{"compound": "PbGaI5", "space_group": "P4/n", "method": "r²SCAN+rVV10", "electron density-of-states effective mass [m_e]": 2.74, "effective electron mass m_n* in the direction of lowest mass [m_e]": 0.28, "electron effective mass in the heaviest direction [m_e]": 2.88, "splitting between the lowest and next conduction bands at the conduction band minimum [eV]": 0.01, "hole DOS mass [m_e]": 2.15, "minimum eigenvalue of the hole effective-mass tensor [m_e]": 0.16}
{"compound": "Hf2N2S", "space_group": "P-3m1", "method": "r2SCAN", "electronic dielectric constant": 7.93}
{"compound": "Pb(NO3)F", "space_group": "Imm2", "method": "r2SCAN", "ΔE_f [eV atom⁻¹]": -1.0}
{"compound": "Li2GeTeO6", "space_group": "R3", "method": "vdW-DF-cx", "mean atomic volume [Å³ per atom]": 11}